Computed values

cadmium telluride (space group No. 216) (sheared along [11-2] on (111), cell otherwise free to relax) was studied in r2SCAN, where its interatomic distance of the most elongated Cd-Te neighbor pair at 17.5% applied shear strain equals 2.859 angstrom, its interatomic distance of the most elongated Cd-Te neighbor pair at 21% applied shear strain equals 2.864 angstrom, its interatomic distance of the most elongated Cd-Te neighbor pair at 24.5% applied shear strain equals 2.870 angstrom, its interatomic distance of the most elongated Cd-Te neighbor pair at 28% applied shear strain equals 2.877 angstrom, its interatomic distance of the most elongated Cd-Te neighbor pair at 31.5% applied shear strain equals 2.885 angstrom and its interatomic distance of the most elongated Cd-Te neighbor pair at 35% applied shear strain equals 2.894 angstrom.